Computed values

Nb(CH₃NCH₂) on Si-terminated NbSi₂(10-12) by rev-vdW-DF2 -> minimum adsorbate–surface Nb–Si distance 2.58 Å, shortest bond from adsorbate Nb to surface Nb 3.05 Å, minimum adsorbate–surface C–Si distance 1.95 Å, maximum C–H bond distance in the adsorbate 1.11 Å, d_Nb–N of the adsorbed species 2.00 Å, maximum C–N bond distance in the adsorbate 1.47 Å